Computed values

Calculations on a slab model of the orthorhombic Pca21 Hf₀.₅Zr₀.₅O₂ (010) surface (free-standing, 6 cation layers) (1 NH₃ adsorbed for every 27 Å² of each face, alternately stacked Hf and Zr planes, polar direction parallel to c) with LDA on r2SCAN+rVV10 geometries (remark: not checked against measurements; sensitive to the arrangement of H) yield an absolute vacuum-level difference between the two surfaces of 0.00 eV.